When CeAuBr6 (C2/m) is calculated with r2SCAN+rVV10, the net spin moment is 0.00 Bohr magnetons per atom.